With r2SCAN+rVV10, we obtain for aluminum-doped ZrO$_2$, antipolar orthorhombic phase (Pbca), 6.25% of cation sites doped, 1.56% of oxygen sites vacant as compensation (film constrained in plane to the (111) net of the polar phase, biaxially strained by +3%, own lowest-energy orientation, alloy modeled by one Zr$_{30}$Al$_2$O$_{63}$ SQS) (remark: not checked against measurements) an energy relative to the monoclinic film of 62.9 meV per formula unit.
With GGA-PBEsol, we obtain for silicon-doped HfO$_2$, antipolar orthorhombic phase (Pbca), dopant concentration 6.25% of cation sites (film constrained in plane to the (001) net of the polar phase, biaxially strained by +3%, own lowest-energy orientation, alloy modeled by one Hf$_{30}$Si$_2$O$_{64}$ SQS) (remark: not checked against measurements) an energy relative to the monoclinic film of 133.2 meV per formula unit.
Calculations on polar orthorhombic HfO$_2$ (space group 29) with cation-site Al at 6.25% and compensating O vacancies on 1.56% of the O sublattice (film constrained in plane to the (111) net of the polar phase, biaxially strained by +3%, own lowest-energy orientation, alloy modeled by one Hf$_{30}$Al$_2$O$_{63}$ SQS) with GGA-PBEsol (remark: not checked against measurements; the best-oriented polar phase is strongly distorted) yield an energy relative to the monoclinic film of 46.7 meV per formula unit.
Calculations on Ga-doped, O-deficient tetragonal Hf$_{0.5}$Zr$_{0.5}$O$_2$ (P42/nmc) with Ga on 6.25% of cation sites and compensating vacancies on 1.56% of O sites (film constrained in plane to the (111) net of the polar phase, biaxially strained by +3%, own lowest-energy orientation, alloy modeled by one Hf$_{15}$Zr$_{15}$Ga$_2$O$_{63}$ SQS) with HSE06 on r2SCAN+rVV10 geometries (remark: the same calculation in r2SCAN+rVV10 missed its lab check; the tetragonal cell is distorted, and is tetragonal only on average) yield an energy relative to the monoclinic film of 21.0 meV per formula unit.
Calculations on antipolar orthorhombic (Pbca) ZrO2 with Ge on 6.25% of the cation sites (clamped to the polar phase's (001) plane at +3% biaxial strain, in its own lowest orientation, one quasi-random Zr30Ge2O64 cell) with r2SCAN+rVV10 (remark: not checked against measurements) yield an energy relative to the monoclinic film of 116.8 meV per formula unit.
Calculations on silicon-doped Hf$_{0.5}$Zr$_{0.5}$O$_2$, antipolar orthorhombic phase (Pbca), dopant concentration 6.25% of cation sites (film constrained in plane to the (001) net of the polar phase, biaxially strained by +1%, own lowest-energy orientation, alloy modeled by one Hf$_{15}$Zr$_{15}$Si$_2$O$_{64}$ SQS) with r²SCAN (remark: not checked against measurements) yield an energy relative to the monoclinic film of 102.9 meV per formula unit.
Calculations on antipolar orthorhombic (Pbca) ZrO2 with Si on 6.25% of the cation sites (clamped to the polar phase's (111) plane at +3% biaxial strain, in its own lowest orientation, one quasi-random Zr30Si2O64 cell) with r2SCAN+rVV10 (remark: not checked against measurements) yield an energy relative to the monoclinic film of 74.9 meV per formula unit.
Calculations on Gd-doped, O-deficient tetragonal ZrO$_2$ (P42/nmc) with Gd on 6.25% of cation sites and compensating vacancies on 1.56% of O sites (film constrained in plane to the (111) net of the polar phase, biaxially strained by +3%, own lowest-energy orientation, alloy modeled by one Zr$_{30}$Gd$_2$O$_{63}$ SQS) with r2SCAN+rVV10 (remark: this method missed its lab check; the tetragonal cell is distorted, and is tetragonal only on average) yield an energy relative to the monoclinic film of 9.2 meV per formula unit.
Calculations on polar orthorhombic HfO$_2$ with Ti substituting for 6.25% of the cations (film constrained in plane to the (001) net of the polar phase, biaxially strained by +3%, own lowest-energy orientation, alloy modeled by one Hf$_{30}$Ti$_2$O$_{64}$ SQS) with HSE06 on r2SCAN+rVV10 geometries (remark: not checked against measurements) yield an energy relative to the monoclinic film of 96.5 meV per formula unit.
Calculations on germanium-doped Hf$_{0.5}$Zr$_{0.5}$O$_2$, antipolar orthorhombic phase (Pbca), dopant concentration 6.25% of cation sites (film constrained in plane to the (001) net of the polar phase, biaxially strained by +3%, own lowest-energy orientation, alloy modeled by one Hf$_{15}$Zr$_{15}$Ge$_2$O$_{64}$ SQS) with GGA-PBEsol (remark: not checked against measurements) yield an energy relative to the monoclinic film of 132.2 meV per formula unit.